Hf2MnVPt4 (Cmmm), constrained to the Mo2MnVPt4 lattice | r²SCAN+rVV10 | electronic density of states near the Fermi level (within about 0.2 eV) 0.528 states/eV per atom | spin polarisation in the vicinity of the Fermi level -19.41 % | largest atomic spin magnetic moment 3.649 μB
TaVC (P31m) | HSE06 | electronic density of states near the Fermi level (within about 0.2 eV) 0.290 states/eV per atom